Crystal & Case & Method & Remark & Potential step from the dopant (rise of SiO2's bands against Si0.75Ge0.25's) [eV] \\
\hline
As in place of Ge or Si at the interface of SiO2 on Si0.75Ge0.25(001) & 0.83×10¹⁴ per cm² & r2SCAN & a nearly equal site gives another shift; includes band bending; an idealized interface; this method failed its lab check & -0.59 \\